DFT results

monoclinic C$_{2}$H$_{4}$N$_{2}$Se$_{2}$ in P2$_{1}$/c, under an applied pressure of 0.5 GPa by DD-r2SCANH => theoretical smallest direct gap 3.572 eV
L12 TiPt$_{3}$ in Pm$\bar{3}$m, -3% axial strain in the [110] direction by PBEsol => reflectance at 589 nm 59.14 %, extinction coefficient at 589 nm 3.597, refractive index at 193 nm 1.209, extinction coefficient at 193 nm 1.798